DFT results

With B3LYP-D4/C-PCM with no outer waters, we obtain for aqueous [Au(C3H4N2)2]⁺ (linear, singlet, ligand bound by 2 ring N, protonated at ring N ×2; ligand, in any protonation state: pyrazole) a N-H bond length of the most positive H of 1.019 Å, a zero-point energy of 385.6 kJ/mol and a coordination number of Au of 2.